Calculated properties

1. Cu₂GeS₂Se (Imm2), (001) plane strained biaxially by -0.5%: MACE-MPA-0 (machine-learned potential) atomic volume 19.7 Å³ per atom
2. Al₃PBi₂ (P3m1), with the lattice vectors of Al₃PSb₂: HSE06 calculated lowest direct band-gap energy E_dir 0.263 eV
3. Ba3Ca2As4 (C2/m): PBEsol atomic volume 31.3 Å³ per atom
4. ordered Sn₀.₇₅Ge₀.₂₅Se₂ (C2): WC CBM effective mass 0.16 m0
5. Ni₂Cu₂InSn (I4mm): MACE-MPA-0 (machine-learned potential) bulk elastic modulus 100 GPa
6. Ba₂SrO₃ (Immm), under uniaxial strain of +3% in the [010] direction, other dimensions fixed: PBEsol (remark: without LO-TO splitting) top zone-centre optical mode 325 cm^-1
7. InTiGa2 (P4/mmm): HSE06 atomic volume 17.4 Å³ per atom
8. TiPt₂O₆ (P-31m), with the lattice vectors of HfPt₂O₆: HSE06 calculated E_g 2.12 eV